First-principles data

Compound  Symmetry  System  Method  Remark  Result
Hf(OH)3-NH2 + OH⁻ reaction in water (Hf–N cleavage, cluster model of an oxidized Hf nitride surface)  -  hydrolysis in 1 M etchant with 3 extra explicit solvent waters  r2SCAN-D4/SMD//B3LYP-D4  this method missed its lab check; the change with temperature is unreliable; the metal has fewer neighbors than in many solids, so may react far more easily than its film; the metal may hold too few waters; ωB97M-V's barriers on metals are below measured ones  log10 of the pseudo-first-order Eyring rate constant per bond in s⁻¹ at 80 °C and 1 mol/L etchant 6.3
bare Pt(111)  -  inhibitor layer of butanethiol (bound by BuSH → C4H9S* + ½ H2), 1.67 nm² cell  RPBE//r2SCAN+rVV10  r2SCAN+rVV10 missed its lab check on layers' densities and losses  reaction energy per newly adsorbed molecule as the surface density rises from 4.2 to 4.8 molecules/nm² 0.35 eV; reaction energy per newly adsorbed molecule as the surface density rises from 4.8 to 5.4 molecules/nm² 0.89 eV; reaction energy per newly adsorbed molecule as the surface density rises from 5.4 to 6 molecules/nm² 3.06 eV
InGaZnO4  P2/m, no. 10  V_{Zn}, ordered-cation model, N↑ − N↓ equivalent to 1 μB at q = -1 and 0 μB at q = -2  r²SCAN  one charge is never the lowest (negative U); from an extrapolated curve; such barriers missed their lab check, and real ones can be far lower  Marcus activation energy for electron capture by the defect in charge state -1 0.53 eV; classical barrier for hole capture at charge state -2 (configuration-coordinate diagram) 0.02 eV; hole capture barrier from Marcus theory (initial charge state -2) 0.01 eV
bare MgO(100)  -  surface Mg atom (bonded to 5 O, and to F of the adsorbate; level with the adsorbate-free surface's top heavy atom; one of 4 alike) beside intact adsorbed SiF4, coverage 0.71 per nm²  PBEsol ΔSCF on r2SCAN+rVV10 geometries  its lab check passed, but had no case like this  Mg 2p3/2 binding energy shift relative to the substrate peak 0.95 eV
a-SiCN:H (39 at.% H, Si36N22C28H54)  -  reaction Si-CH3 + H2S → Si-SH + CH4 of one molecule with one Si-CH3 bond, at the transition state for a single 1.88 Å bond selected for its low TS energy, attacked Si coordinated by 1 N and 3 C, leaving C by 3 H and 1 Si at 106°, 112° and 116° to that bond  r2SCAN+rVV10  the glass is a bond-switching model  imaginary frequency (rest of the glass fixed) 210 cm⁻¹; r(Si_attacked–C_leaving) 2.35 Å; distance of the molecule's sulfur atom from the attacked silicon atom 3.49 Å; S(molecule)–H(transferred) distance 2.06 Å; interatomic distance between the departing C and the migrating H 1.18 Å
In2O3 in the Ia-3 structure with 2.08% substitution of O by Cl (9.5×10²⁰ cm⁻³)  -  periodically repeated neutral dopants, lattice constants fixed at the undoped r2SCAN values, no SOC  LAK on r2SCAN geometries  the same calculation in HSE06 missed its lab check  Fermi level position above the VBM 3.106 eV; absorption-edge blueshift 1.204 eV; electron Drude effective mass 0.395 m₀; unscreened free-carrier plasma energy 1.82 eV
clean (0001) facet of α-phase Al2O3  -  reaction CCTBA → CO* + C11H10Co2O5* (dissociative adsorption), 1.37 nm² slab cell  r2SCAN+rVV10  this method missed its lab check on barriers; a lower path may exist  transition-state energy relative to the separated reactants 0.23 eV; activation energy for the back reaction 0.45 eV
gas-phase dissociative ionization e⁻ + SnCl3(OEt) → SnCl2(OEt)⁺ + Cl + 2 e⁻  -  -  B2GP-PLYP-D3(BJ)//ωB97X-D3(BJ)  not checked against measurements  thermodynamic threshold energy at 0 K 11.71 eV
process PdF3(g) + e⁻ → PdF2(g) + F⁺(g) + 2e⁻  -  -  CCSD(T)//ωB97X-D3(BJ)  not checked against measurements; a ground state's spin is unsure  thermodynamic threshold energy at 0 K 19.21 eV
gas-phase reaction Ti(NMe2)3(StBu) → Ti(NMe2)3 + StBu  -  -  PBE0-D3(BJ)  -  length of the Ti-S bond to the dissociating ligand before dissociation 2.345 Å; total WMBO to the leaving ligand 0.85; relaxed bond stiffness (inverse compliance) of the bond being cleaved 156 N/m; sum of Bader atomic charges over the leaving ligand in the reactant -0.60 e; unrelaxed electronic dissociation energy 367 kJ/mol
Ge  -  (V_{Ge} + H_{i}) complex, net spin moment: 1 μB for charge 0, 0 μB for charge -1  DD-r2SCAN  the spin is unsure; a lower electronic state was found; from an extrapolated curve; such barriers missed their lab check, and real ones can be far lower  classical activation energy for electron capture at charge 0, from the CC diagram 1.86 eV; classical barrier for hole capture at charge state -1 (configuration-coordinate diagram) 0.09 eV
NiAl  Pm-3m, no. 221  [111] compression with full transverse and shear relaxation  r²SCAN  past the first instability in r2SCAN  transverse strain ε_[1-10] under an applied compressive strain of 12% 2.5 %; transverse strain ε_[1-10] under an applied compressive strain of 14% 2.9 %; transverse strain ε_[1-10] under an applied compressive strain of 16% 3.3 %; transverse strain ε_[1-10] under an applied compressive strain of 18% 3.8 %; transverse strain ε_[1-10] under an applied compressive strain of 20% 4.3 %; transverse strain ε_[1-10] under an applied compressive strain of 22% 4.9 %
polar orthorhombic (Pca21) ZrO2 with Mg on 3.12% of the cation sites and compensating vacancies on 1.56% of the O sites  -  (001) film at 0% biaxial strain, one quasi-random Zr31MgO63 cell  r2SCAN+rVV10  -  unit-cell volume per cation site 33.89 Å3; average polar anion displacement relative to the fluorite structure 0.274 Å; mean of the two in-plane normal stresses (positive in tension) 0.0 GPa
Zr(NMe2)4 adsorbed on Si(100)-(2×1), with one H on each dimer atom  -  undissociated, 0.85 molecules/nm²  ωB97M-V//r2SCAN+rVV10  not checked against measurements  binding energy to the surface (negative if bound) -0.81 eV
aqueous F⁻ attack on cluster-modeled low-k organosilicate (Si(CH3)2(OH)-OSi(OH)3) with Si-O bond rupture  -  adduct-free direct pathway, 1 M etchant, 3 added explicit waters  ωB97M-V/C-PCM//B3LYP-D4  this method missed its lab check; the change with temperature is unreliable; a lower path may exist  log10 of the pseudo-first-order Eyring rate constant per bond in s⁻¹ at 80 °C and 1 mol/L etchant -3.9
AlH3/Cu(111) adsorption system  -  -  detailed balance with unit sticking on RPBE//rev-vdW-DF2  the same calculation in rev-vdW-DF2 missed its lab check on binding energies; some starts fell apart, so it may be short-lived  log10 of the rate constant for desorption in s⁻¹ at 200 °C 4.1; log10 of the rate constant for desorption in s⁻¹ at 300 °C 6.1; log10 of the rate constant for desorption in s⁻¹ at 400 °C 7.6
*RuOF4 + *Zn → *RuOF3 + *ZnF on Ru(0001)  -  -  r2SCAN+rVV10//rev-vdW-DF2  this method puts whole depositions too far uphill  reaction energy E_rxn, non-interacting separate adsorbates -0.54 eV
reaction N2H4(g) → 2 H2(g) + N2(g)  -  -  rev-vdW-DF2  not checked against measurements  electronic energy change of the reaction, ΔE -0.21 eV; ΔG at 200 °C with each gas at 1 bar -1.88 eV; ΔG at 300 °C with each gas at 1 bar -2.13 eV; ΔG at 400 °C with each gas at 1 bar -2.38 eV
Zn/O co-substituted wurtzite AlN (2.08% of cation sites Zn, 2.08% of anion sites O)  -  zero pressure, one Al47ZnN47O SQS, single-domain state  HSE  the same calculation in r2SCAN+rVV10 missed its lab check  d33 5.3 pm/V; d31 -2.2 pm/V; d15 -2.7 pm/V; d33,f (clamped film, along c) 4.03 pm/V
C vacancy in a stack of amorphous HfO2 between Ti3AlC(001) electrodes  -  located in the electrode at a distance of 2.0 Å from interface #1, CN = 6 (Ti), areal concentration 7.2×10¹³ cm⁻²  r²SCAN  one site in one model; far spins add noise; not checked against measurements  formation energy at the electrode's Fermi level (against graphite) 2.51 eV
rutile GeO2  P42/mnm, no. 136  Al_{Ge}, charge 0, spin 1/2, about Cs symmetry, nucleus: O with 3 Ge at 1.86 to 1.92 Å, 2.65 Å from the atom with the most spin, mean of 2 alike  r2SCAN on HSE06 geometries  in a test radical the isotropic part was over 25% off the all-electron value  a_iso(¹⁷O) -2.83 MHz; oxygen-17 anisotropic hyperfine constant b, defined by A∥ = a + 2b -5.09 MHz
model 2 of the a-SiO2/a-InGaZnO4 interface with a nearby O vacancy and added H  -  3.4 Å from interface 2 on the amorphous InGaZnO4 side  r²SCAN  one site in one model; includes a wider rearrangement of the stack; a lower structure may be missing; the passivant doesn't stay bonded at the defect; binding against interstitial H probably comes from the glass's unlike sites, not an attraction; its depth differs with its charge; not checked against measurements  binding energy relative to interstitial H 5.0 Å into amorphous InGaZnO4, bound positive, midgap Fermi level of amorphous InGaZnO4 0.35 eV
(1-100) GaN capped with Si3N4  -  Ga atom (bonded to 4 N at 1.93 to 1.99 Å; 1.7 Å into the GaN from the interface) in a stack  PBEsol ΔSCF on HSE06 geometries  atoms' shifts narrowly missed their lab check; one small model of the interface  gallium 2p binding energy minus its average over the interior of the GaN 0.18 eV; initial-state component of the gallium 2p chemical shift from the mean peak position inside the GaN 0.17 eV; final-state (relaxation) component of the Ga 2p chemical shift referenced to the mean peak position inside the GaN 0.01 eV
monoclinic HfO2  P21/c, no. 14  Ti_{i}, charge +1, spin 1/2, about Ci symmetry, nucleus: Hf with 7 O at 2.03 to 2.24 Å, 3.3 Å from the atom with the most spin, mean of 2 alike  PBEsol on HSE06 geometries  -  Voronoi spin population of the atom 0.002 electrons
isolated Ag atom on a suspended pristine 1T-PtS2 monolayer  -  adsorption minimum, periodically repeated 48-atom sheet  r2SCAN+rVV10  the spin state depends on the k-mesh  HOMO energy referenced to vacuum at the atom-bearing face -4.87 eV; energy of the lowest unoccupied state referenced to the atom-side vacuum level -4.56 eV
Ru(CH3C(O)CC(CH3)O)(acac)2 adsorbed on Al-terminated RuAl(100)  -  acac: acetylacetonate  rev-vdW-DF2  close to its periodic image, so may depend on the cell's size  d_Ru–C of the adsorbed species 2.16 Å
ilmenite AgBiO3  -  DFT-r2SCAN optimised crystal structure  r2SCAN + spin-orbit coupling  its Fermi surface is small, so slight doping could change this greatly  specific Sharvin conductance, (0001) plane 0.0428 ×10¹⁵ S/m²; specific Sharvin conductance, (10-10) plane 0.0383 ×10¹⁵ S/m²; specific Sharvin conductance, (11-20) plane 0.0384 ×10¹⁵ S/m²; specific Sharvin conductance, (10-11) plane 0.0394 ×10¹⁵ S/m²
anatase cell of 16 TiO2 units with lanthanum replacing 1 of the titanium atoms and 1 H in the interstices  -  lowest in energy of the configurations tested, no applied stress, space group Pm  GGA-PBEsol  not checked against measurements  lowest Γ-point optical phonon frequency (49-atom cell, no LO-TO splitting) 54 cm⁻¹; maximum optical phonon frequency at Γ (49-atom cell, LO–TO splitting neglected) 3443 cm⁻¹
Cu(acac)2 adsorbed on Al-terminated θ-CuAl2(001) precovered with 5.5 CH3 per nm²  -  1.83 nm² cell, acac: acetylacetonate  rev-vdW-DF2  a bond is so stretched that an adsorbate may be little more than its pieces; the layer rearranges into a higher form than its reference, and a lower one may exist  adsorbate-induced work function change -0.81 eV; highest harmonic vibrational frequency of the adsorbate 3095 cm⁻¹
C  Fd-3m  Si on C's site, neutral  HSE06 (partly with r2SCAN force constants) + T-matrix and Boltzmann transport  the same calculation in r2SCAN missed its lab check  κ_lat(300 K) at a defect concentration of 1×10¹⁷ cm⁻³ 2600 W/m-K; κ_ph (T = 300 K, n_def = 1 × 10¹⁸ cm⁻³) 2500 W/m-K; phonon thermal conductivity at room temperature and a defect density of 1 × 10¹⁹ cm⁻³ 1950 W/m-K; phononic thermal conductivity at room temperature with 1 × 10²⁰ defects per cubic centimeter 1030 W/m-K; κ_ph (T = 300 K, n_def = 1 × 10²¹ cm⁻³) 435 W/m-K
amorphous mixed oxide of indium, gallium and zinc in the atomic proportions 2:3:1  -  O atom (bonded to 1 In, 2 Ga and 1 Zn; 3.40 Å from the defect) at interstitial H (charge +1; as a hydroxyl; nearest metals Ga at 2.6 Å, In at 2.6 Å, Ga at 2.7 Å, In at 2.8 Å and In at 3.0 Å)  r²SCAN  not checked against measurements; a learned potential made the glass; without the cell's charged background, about 0.2 eV higher per unit of positive charge; with the core hole its sign may differ  initial-state O 1s core-level binding energy shift relative to the O average in the defect-free film 0.47 eV; change in the atom's initial-state O 1s binding energy on introducing the defect 0.06 eV
He + Se system (two neutral atoms in free space)  -  different orbitals for different spins, lowest state found  scalar-relativistic r2SCAN  -  N↑ − N↓ at 2.2 Å separation 2; N↑ − N↓ at 2.4 Å separation 2; N↑ − N↓ at 2.6 Å separation 2; N↑ − N↓ at 2.8 Å separation 2